{"formula": "Si/Ti-terminated TiSi(210) with one outermost Si atom replaced by Ir", "case": "axes b < c < a", "xc": "rev-vdW-DF2", "Δz of Ir from the topmost clean-surface atoms (positive outward) [Å]": 0.08, "Ir off-centering distance [Å]": 0.08, "d_min(Ir–Si) [Å]": 2.48, "d_min(Ir–Ti) [Å]": 2.48, "Ir Bader charge [e]": -1.52, "maximum host-atom displacement [Å]": 0.11}